{"compound": "Co3InN", "space_group": "Pm-3m", "system": "on the lattice of Co3CdN", "method": "GGA-PBEsol", "density of electronic states g(E) within roughly 0.2 eV on either side of the Fermi level [states/eV per atom]": 0.664, "spin polarization near EF [%]": -30.39, "largest atomic spin magnetic moment [μ_B]": 0.861, "directionally averaged bare plasma frequency [eV]": 3.370, "ρ0λ averaged over transport directions [10⁻¹⁶ Ω m²]": 12.49}
{"compound": "YSbTe4", "space_group": "P-6m2", "system": "at 3 GPa", "method": "r²SCAN", "density of electronic states g(E) within roughly 0.2 eV on either side of the Fermi level [states/eV per atom]": 0.566}
{"compound": "ZrTi3O8", "space_group": "P1", "system": "-1% biaxial strain in the (001) plane", "method": "GFN1-xTB (tight binding)", "remark": "doubtful: it relaxed to a cell whose proportions differ from the given one's by over 8%", "CBM effective mass [m₀]": 1.69}
{"compound": "tetragonal La₃TiAl₂O₉", "space_group": "P4/mmm", "method": "GGA-PBE", "formation energy [eV per atom]": -3.22}
{"compound": "monoclinic Sn₂SSe₃", "space_group": "Pm", "method": "PBE+D3(BJ)", "mean atomic volume [Å³/atom]": 24.7}
{"compound": "tetragonal CdHgSe₂", "space_group": "P-4m2", "system": "-1.5% biaxial strain in the (001) plane", "method": "PBE0", "theoretical direct band gap [eV]": 0.896}
{"compound": "hexagonal Y₂Si₃O₉", "space_group": "P6₃/mcm", "method": "DFT-LDA", "CBM effective mass [m₀]": 0.54}
{"compound": "monoclinic SiGe", "space_group": "Cm", "system": "at 1 GPa", "method": "GGA-PBEsol", "maximum first-shell bond length around germanium [Å]": 2.449, "ΔV/V0 [%]": -1.179}
{"compound": "monoclinic AgCrHfS₄", "space_group": "P2/m", "system": "+0.8% uniaxial strain along [100]", "method": "HSE03", "theoretical band-gap energy [eV]": 1.00}
{"compound": "HgSiN2", "space_group": "P-6m2", "method": "vdW-DF", "mean atomic volume [Å³/atom]": 15.7}
{"compound": "monoclinic Y₂Sc₃N₅", "space_group": "C2/m", "system": "+1% biaxial strain in the (100) plane", "method": "GGA-PBEsol", "mean atomic volume [Å³/atom]": 12.7}
{"compound": "W4FeNiB4", "space_group": "C2/m", "method": "revPBE", "mean atomic volume [Å³/atom]": 10.5}